Computed values

formula	symmetry	case	theory	remark	result
CoAuSi2	Pmn21	(010) surface, 5.5 Å film	PW91	-	surface energy 1.34 J/m^2
TiSn3S8	R-3m, no. 166	Te_S (next to 2 Sn and 1 Ti), 1 in 16	rSCAN	-	theoretical widest DOS gap near the Fermi level EF 0.346 eV; theoretical occupied-unoccupied gap 0.346 eV
MgAuGa	P31m, no. 157	Cu_Au (next to 6 Ga and 3 Mg), 1 in 9	MS2	doubtful: it includes the strain energy of another functional's geometry	substitutional energy 0.64 eV
Li2PtF6	P42/mnm	(001) surface, 4.6 Å film	HSE06@PBE	-	theoretical direct band gap 4.673 eV
W2Se3Te	Pmn21	sheet, 1 layer	DFT (LDA)	doubtful: it includes the strain energy of another functional's geometry	enthalpy of formation -0.41 eV atom⁻¹
WMo2S4Se2	Cm	sheet, 1 layer	SevenNet-l3i5+D3(BJ) (machine-learned potential)	-	enthalpy of formation -0.78 eV atom⁻¹
HfSnS4	C2/m, no. 12	2D sheet, 1 layer	PET-OMat-S (machine-learned potential)	doubtful: it includes the strain energy of another functional's geometry	enthalpy of formation -0.94 eV atom⁻¹
ordered Mg0.4Cd0.2Hg0.4S(100)	I-4m2, no. 119	6.1 Å film	DFT (LDA)	-	average nearest-neighbor distance 2.427 Å; shortest interatomic distance d_min 2.357 Å